At the r²SCAN+rVV10//rev-vdW-DF2 level, the reaction CH2NCH2* → CH2NCH* + H* on Al/Co-terminated CoAl(110) (remark: the same calculation in rev-vdW-DF2 missed its lab check; the slab's lower magnetic state isn't used) shows an activation energy (Ea) relative to the adsorbed reactant state of 0.43 eV.